Simulation summary

1. (0001)-oriented wurtzite-phase ZnO, surface-hydroxylated to 5.6 bridging OH groups/nm², surface Zn atom (bonded to 3 O, and to Cl of the adsorbate; 1.4 Å below the adsorbate-free surface's top heavy atom) beside the adsorbed product of the step O-H* + AlCl3 → O-AlCl2* + HCl, coverage 0.92 per nm²: r²SCAN+rVV10 (remark: the slab has an unscreened polarization field; the product may have lower forms) shortest bond length Zn-O 1.92 Å, longest bond length Zn-O 1.94 Å, bond length Zn-Cl (to the adsorbate) 2.47 Å